La2TiInO6 in R-3 was studied in SCAN (remark: doubtful: it includes the strain energy of another functional's geometry), where its energy of formation equals -3.20 eV per atom.